First-principles data

HSE06 on r²SCAN geometries gives an O atom (bonded to 1 In and 4 Zn; 3.44 Å from the defect) at an O vacancy holding one H (charge +1; as H on metal; the missing O was bonded to 2 In and 1 Zn; nearest metals Zn at 1.8 Å, In at 2.1 Å, In at 2.1 Å, Ga at 3.3 Å and Zn at 3.5 Å) in amorphous InGaZnO₄ quenched at 3 K/ps (remark: such values missed their lab check; a learned potential made the glass) a C_Q(¹⁷O) of -2.38 MHz.